Computed values

| compound | symmetry | theory | result |
|---|---|---|---|
| O1 Rh1 Zr3 | Cmcm | r²SCAN | distance between the nearest zirconium and oxygen atoms 2.31 Å; distance between the nearest zirconium and rhodium atoms 2.71 Å |
| Cr1 Ga1 Ta1 | Imma | r²SCAN | closest Cr–Cr contact distance 2.46 Å; distance between the nearest chromium and gallium atoms 2.51 Å; distance between the nearest tantalum and gallium atoms 2.92 Å |
| Tb6Mn23 | Fm-3m | r²SCAN | closest Mn–Mn contact distance 2.60 Å; distance between the nearest terbium and manganese atoms 3.12 Å |
| Ba2 Ga1 Pd3 | Cmcm | r²SCAN | distance between the nearest palladium and gallium atoms 2.48 Å; distance between the nearest barium and palladium atoms 3.11 Å |